First-principles data

CoPtZn$_2$ (space group P4/mmm), substitutional Ni on the Zn site, site fraction 1/16; GGA-PBEsol; density of states N(E) averaged over approximately E$_F$ ± 0.4 eV 0.859 states/eV per atom; spin polarization near E$_F$ -61.17 %; net spin magnetisation per cell 8.244 μB; largest atomic spin magnetic moment 1.109 μB
Ta$_2$W$_3$Mo$_3$ (space group Pmm2), substitutional Nb on the Mo site (next to 4 Mo, 2 Ta and 2 W), site fraction 1/12; r2SCAN meta-GGA; density of states N(E) averaged over approximately E$_F$ ± 0.4 eV 0.457 states/eV per atom
Ni$_3$Fe (space group P6$_3$/mmc), substitutional Al on the Fe site, site fraction 1/6; r2SCAN meta-GGA; density of states N(E) averaged over approximately E$_F$ ± 0.4 eV 0.630 states/eV per atom; spin polarization near E$_F$ -55.52 %; net spin magnetisation per cell 27.31 μB; largest atomic spin magnetic moment 3.189 μB
WPd$_2$Ag (space group P4/mmm), substitutional Au on the Ag site, doped with 12.5% gold; r2SCAN meta-GGA; density of states N(E) averaged over approximately E$_F$ ± 0.4 eV 0.523 states/eV per atom